When a La_Hf-Sc_Hf pair in monoclinic HfO2 (spin-1/2 center with charge -1 and roughly C1 symmetry) is calculated with DD-PBE0 on HSE06 geometries (remark: this charge is never the stable one), the net spin on all the Hf atoms is -0.02 electrons, the net spin on all the La atoms is 0.03 electrons, the net spin on all the O atoms is 1.00 electrons and the net spin on all the Sc atoms is -0.01 electrons.